Task: estimate the HSE06 ΔSCF on r2SCAN+rVV10 geometries result for a Br atom (in Br3Si; bonded to Si) of reacted SiBr4 (split into Br3Si (on Hf and O) and Br (on Hf)) on clean (-111)-oriented monoclinic HfO2 surface (adsorbed at a surface density of 0.76 × 10¹⁴ per cm²) (remark: its lab check passed, but had no case like this; other products may be lower).
Answer: core-level Br 3d5/2 binding energy (from the vacuum level of the adsorbate-free surface, calibrated to one measured line) 75.95 eV

Q: What does r2SCAN ΔSCF on r2SCAN+rVV10 geometries give for a Br atom (bonded to Ti) of intact adsorbed TiBr4 on bare α-Al2O3(0001) (coverage 0.73 per nm²) (remark: its lab check passed, but had no case like this; partly dissociated, with a bond stretched by over 18%)?
A: The core-level Br 3d5/2 binding energy (from the vacuum level of the adsorbate-free surface, calibrated to one measured line) is 73.62 eV.

Q: What does RPBE ΔSCF on r2SCAN+rVV10 geometries give for a Br atom (in Br2Ti; bonded to Ti, and to W of the surface; one of 2 alike) of reacted TiBr4 (split into Br2Ti (on W) and 2 × Br (on W)) on uncovered (110) face of tungsten (adsorbed at a surface density of 0.88 × 10¹⁴ per cm²) (remark: its lab check passed, but had no case like this; other products may be lower)?
A: The core-level Br 3d5/2 binding energy (from the Fermi level, calibrated to one measured line) is 69.39 eV.

Task: estimate the HSE06 ΔSCF on r2SCAN+rVV10 geometries result for a Br atom (bonded to Ge of the surface; one of 2 alike) of reacted Br2 (split into 2 × Br (on Ge)) on bare Ge(100), with buckled dimers (p(2×2)) (coverage 0.78 per nm²) (remark: its lab check passed, but had no case like this; other products may be lower).
Answer: core-level Br 3d5/2 binding energy (from the vacuum level of the adsorbate-free surface, calibrated to one measured line) 73.33 eV

Task: estimate the PBEsol ΔSCF on r2SCAN+rVV10 geometries result for a Br atom (bonded to Hf; Br-Hf 2.56 Å; one of 2 alike) of intact adsorbed HfBr4 on amorphous SiO2 with 2.1 OSiMe3 and 2.1 OH per nm² (coverage 0.69 per nm²) (remark: its lab check passed, but had no case like this; one small patch, and a learned potential made the glass; the surface is metastable, as it has a lower form).
Answer: core-level Br 3d5/2 binding energy (from the vacuum level of the adsorbate-free surface, calibrated to one measured line) 73.39 eV